formula & space group & system & method & remark & result \\
\hline
SiO2(101) (α-cristobalite, single SiOH: 4.9 nm⁻²) & - & Cl atom (bonded to 2 Ga) of intact adsorbed Ga2Cl6, adsorbate coverage of 0.61 per nm² & HSE06 ΔSCF on r²SCAN+rVV10 geometries & its lab check passed, but had no case like this; partly dissociated, with a bond stretched by over 18% & binding energy Eb of the chlorine 2p3/2 level with respect to the vacuum level of the surface without adsorbates (calibrated to one measured line) 205.91 eV \\
monoclinic HfO2 & #14 & magnesium–tantalum defect pair (MgHf–TaHf), charge -2, spin 1/2, about C1 symmetry, nucleus: O with 3 Hf at 2.11 to 2.26 Å and 1 Ta at 2.21 Å, 2.21 Å from the atom with the most spin & HSE06 & - & isotropic ¹⁷O HFCC 0.50 MHz; axial component of the ¹⁷O hyperfine tensor, (A∥ − A_iso)/2 -4.07 MHz; N↑ − N↓ in the atom's Voronoi cell 0.042 electrons; integrated p spin density inside the atomic PAW sphere 0.008 electrons \\